{"formula": "a-InGaZnO (In:Ga:Zn = 2:1:3)", "case": "O atom (bonded to 4 Zn; to 3 Zn without the defect; 2.88 Å from the defect) at an O vacancy holding two H (charge 0; as two H on metals; the missing O was bonded to 3 In and 1 Zn; nearest metals In at 2.0 Å, In at 2.1 Å, Zn at 2.5 Å, In at 2.6 Å and Zn at 3.2 Å)", "xc": "HSE06 on r²SCAN geometries", "remark": "such values missed their lab check; a learned potential made the glass", "electric quadrupole coupling constant C_Q of the O-17 nucleus [MHz]": 2.20}
{"formula": "gallium zinc oxide (amorphous, 1 Ga per 5 Zn)", "case": "O atom (bonded to 4 Zn; 3.85 Å from the defect) at interstitial H (charge -1; as H on metal; nearest metals Zn at 1.6 Å, Zn at 1.7 Å, Zn at 2.7 Å, Zn at 2.9 Å and Zn at 3.0 Å)", "xc": "DFT-r2SCAN", "remark": "such values missed their lab check; a learned potential made the glass; usually not the lowest form at this charge; includes a lasting rearrangement of the glass", "electric quadrupole coupling constant C_Q of the O-17 nucleus [MHz]": -2.82, "quadrupolar asymmetry parameter ηQ": 0.65}